{"formula": "Br2O2Pb4S(010)", "sg": "C2/m", "case": "d_slab = 4.1 Å", "xc": "r2SCAN meta-GGA", "surface energy [J/m2]": 0.29}
{"formula": "NbO4Yb", "sg": "I41/amd", "xc": "r2SCAN meta-GGA", "bulk modulus [GPa]": 150}